Computed values

r²SCAN predicts that monoclinic aluminium niobate (AlNbO$_4$) [P2/c] has a mean distance d$_{avg}$ of the 8 nearest atoms from the Al site of 2.179 Å.
MACE-MPA-0 (machine-learned potential) gives tetragonal RuZn$_4$Cd$_2$ [I4/mmm] a G$_H$ of 45.64 GPa, an aggregate Young's modulus Y (VRH) of 117.4 GPa, an elastic modulus C$_{11}$ of 171.1 GPa, an elastic modulus C$_{12}$ of 35.83 GPa, an elastic modulus C$_{13}$ of 69.78 GPa and an elastic modulus C$_{33}$ of 130.7 GPa.
PBEsol gives SnGa4S7 [Pc] an orientationally averaged effective hole mass (harmonic average) of 1.293 m₀.
HISS gives cubic MgCdGe [F$\bar{4}$3m] (ε_[111] = +1.5%, uniaxial) (remark: doubtful: the result may have an error that comes from the set-up or the analysis) an elastic strain energy of 2.222 meV per atom and an axial stress under uniaxial loading (tensile positive) of 2.051 GPa.
PET-OMAD-S (machine-learned potential) predicts that tetragonal VW$_4$Si$_3$ [I4/mcm] has an elastic modulus C$_{44}$ of 114.0 GPa, a Poisson's ratio ν$_H$ in the Hill approximation of 0.284, a speed of sound (longitudinal, polycrystalline) of 5.709 km s⁻¹, a transverse sound velocity v$_t$ of the polycrystalline aggregate of 3.137 km s⁻¹ and a Debye temperature from elastic constants of 433.6 K.
rVV10 gives C8H7NO2 [P21] a theoretical smallest valence-to-conduction band gap at the same k-point of 2.415 eV.
r²SCAN predicts that orthorhombic Hf$_2$WTiO$_8$ [C222] has a formation energy of -3.2 eV/atom.
LDA predicts that trigonal Au$_2$In$_2$Sn [P3m1] has a density of states within about 0.2 eV of the Fermi energy of 0.399 states/eV per atom.